Calculated properties

compound; space group; system; method; remark; result
YLaS2; R-3m, No. 166; -; r2SCAN+rVV10; -; "ρλ figure of merit for basal-plane transport 12.69 10⁻¹⁶ Ω m²; c-axis resistivity–mean free path product 11.78 10⁻¹⁶ Ω m²"
MgCdZn2Se3S; Cm; -; DFT-PBEsol; -; average electron effective mass 0.13 m_e
Zn3Mg3SSe2Te3; Pm, No. 6; -; MACE-MPA-0 (machine-learned potential); -; compression modulus 45 GPa
MoZrSe3Te; P3m1, No. 156; -; BEEF-vdW; -; volume 25.8 Å3/atom
MnTi3; Immm, No. 71; at 6 gigapascals; DFT-HSE06; -; "near-Fermi-level density of states (DOS, window half-width ≈ 0.2 eV) 0.440 states/eV per atom; average Fermi velocity 4.400 10⁵ m/s"
elpasolite AlNaK2F6; -; -; mBJ; -; average electron effective mass 0.62 m_e
CuLa2LiO2S2; P-4m2, No. 115; ε_biax = +0.8% in the (100) plane; r2SCAN+D4; -; "min. optical phonon freq. at Γ (imag. as negative) 68.35 cm⁻¹; one-third of the trace of the high-frequency dielectric tensor 5.767; isotropically averaged refractive index n(λ → ∞) 2.401"
Al2InNP2; Imm2, No. 44; -; EV93; doubtful; hole conductivity effective mass (directional harmonic mean) 0.350 m_e
CsBrF6; R-3m, No. 166; (11-20) plane strained biaxially by +2.25%, remaining dimensions unchanged; DFT-r2SCAN; -; "strain energy 1.532 meV/atom; average of the two in-plane principal stresses (tension taken as positive) 0.538 GPa"
Na2AgAuSe2; P-6m2; -; DFT-r2SCAN; without LO-TO splitting; ω_max(Γ) 185 cm⁻¹
ordered Si0.5Ge0.5; P3m1, No. 156; at 6 gigapascals; DFT-HSE06; -; "a-axis length 3.839 Å; c 15.74 Å; density 4.161 g cm⁻³; average nearest-neighbor distance ⟨d_NN⟩ 2.353 Å; d_min(Ge–first shell) 2.352 Å; d_max from Ge to its first coordination shell 2.368 Å"
Sr2SiS4; Ama2, No. 40; -; DFT-PBEsol; -; enthalpy of formation -1.62 eV atom⁻¹